Calculated properties

- MoCl$_{4}$ on NH-precovered Mo(110) (7.1 NH/nm²), supercell area of 1.12 nm²: rev-vdW-DF2 (remark: the layer rearranges into a higher form than its reference, and a lower one may exist; it may split as it lands; the layer has a lower arrangement that the search missed; the search may have missed a lower arrangement of the layer) nearest-neighbour distance from adsorbate Mo to surface Mo 2.51 angstrom, nearest surface Mo distance from adsorbate Cl 2.54 angstrom, longest molybdenum-chlorine bond length in the adsorbate 2.58 angstrom
- Mo(H$_{2}$O)N on β-Mo$_{2}$N(001) with both Mo and N atoms in the terminating layer: rev-vdW-DF2 nearest-neighbour distance from adsorbate Mo to surface Mo 2.43 angstrom, nearest surface Mo distance from adsorbate N 2.08 angstrom, Mo–N bond length in the adsorbate 1.83 angstrom, Mo–O bond length in the adsorbate 2.23 angstrom, O–H bond length in the adsorbate 0.98 angstrom